Computed values

[optB88-vdW//rev-vdW-DF2] the reaction Al(CH3)3* → Al(CH3)2* + CH3* on Al/Sc-terminated Al3Sc(111) precovered with 10.3 Sc per nm², 1.16 nm² cell (remark: the same calculation in rev-vdW-DF2 missed its lab check on clean surfaces' barriers; the barrier may be too high, as the path starts above the reactants' lowest state): energy of the transition state relative to the gas-phase reactant = -2.08 eV, energy of the transition state less that on the clean surface, both relative to the gas = -1.22 eV